- NiTeO₄ (space group P2₁2₁2, no. 18): r2SCAN+U largest atomic magnetic moment 1.69 Bohr magnetons, spontaneous magnetization 0.00 T, energy of the lowest non-ferromagnetic order relative to the ferromagnetic state -7 meV per magnetic atom
- RbAgFeF₆ (space group Imma, no. 74): r²SCAN bulk elastic modulus 60 GPa
- Li₂NiFe₂O₅ (space group P1̄, no. 2): r2SCAN+U magnetization M 1.00 Bohr magnetons per atom
- Fe₂TiO₅ (space group C2/m, no. 12): r2SCAN+U lowest zone-centre optical mode frequency 89 cm⁻¹
- NaGaH4 (space group P21/c): r²SCAN bulk elastic modulus 32 GPa
- Li₃Te₂ (space group C2, no. 5): r²SCAN volume 24.5 Å³/atom
- CsSrFe₃O₆ (space group P2₁, no. 4): r2SCAN+U energy lowering from the trial's own spin structure to the most stable one found, whether collinear or non-collinear 0.0 meV per magnetic atom, frozen-geometry noncollinear (NCL) energy gain 0.0 meV per magnetic atom, E(lowest collinear) − E(noncollinear) 0.0 meV per magnetic atom, energy gain of noncoplanar order over the lowest coplanar or collinear state 0.0 meV per magnetic atom, stabilization energy of the lowest collinear or noncollinear state relative to the ferromagnet 311 meV per magnetic atom, magnetisation with non-collinear order allowed 0.00 T
- Cs2FeVSe4 (space group P4222), (100) surface: r2SCAN+rVV10 surface energy per unit area 0.46 J m⁻²
- Al₃C (space group P1, no. 1): r²SCAN volume 13.8 Å³/atom
- Ir₂Si₃ (space group Pnma, no. 62): r²SCAN volume 14.5 Å³/atom
- YbFeSiO5 (space group P-1): r²SCAN volume 11.0 Å³/atom
- MnCo₃Ga₁₂ (space group Amm2, no. 38): r²SCAN magnetization M 0.12 Bohr magnetons per atom